Simulation summary

Cd5Pb3Te8 (Cm), at the lattice parameters of Cd5Hg3Te8 by DFT-PBE => average nearest-neighbor distance 2.882 angstrom, average distance from the Pb site to its 4 nearest neighbors 3.130 angstrom
Na3HF2 (C2/m), +1.6% [100] uniaxial strain, lateral dimensions fixed by DFT-PBE => average nearest-neighbor distance 2.358 angstrom, min. F–1NN distance 2.351 angstrom, longest F–neighbour distance in the first coordination sphere 2.393 angstrom
alpha-titanium aluminum carbide 312, +3% [11-20] uniaxial strain, lateral dimensions fixed by DFT-PBE => average nearest-neighbor distance 2.238 angstrom, min. C–1NN distance 2.076 angstrom, longest C–neighbour distance in the first coordination sphere 2.232 angstrom
Cu2CdSnO4 (P312), (10-10)-plane biaxial strain: +3%, cell clamped out of plane by DFT-PBEsol => average nearest-neighbor distance 1.948 angstrom, min. O–1NN distance 1.823 angstrom, longest O–neighbour distance in the first coordination sphere 1.903 angstrom
2H-SnS2 (P-3m1), -3.6% uniaxial strain along [1-100], other dimensions held by PBE+D3(BJ) => average nearest-neighbor distance 2.540 angstrom, min. Sn–1NN distance 2.540 angstrom, longest Sn–neighbour distance in the first coordination sphere 2.577 angstrom
indium(III) antimonide, +2% [110] uniaxial strain, lateral dimensions fixed by DFT-PBE => average nearest-neighbor distance 2.885 angstrom, min. Sb–1NN distance 2.885 angstrom, longest Sb–neighbour distance in the first coordination sphere 2.900 angstrom
BaCdF2Cl2 (R-3m), on the lattice of BaHgF2Cl2 by DFT-PBEsol => average nearest-neighbor distance 2.423 angstrom
LiAg3Pd2H4 (Amm2), +2% uniaxial strain along [100], other dimensions held by DFT-r2SCAN => average nearest-neighbor distance 1.821 angstrom, min. Pd–1NN distance 1.677 angstrom, longest Pd–neighbour distance in the first coordination sphere 1.705 angstrom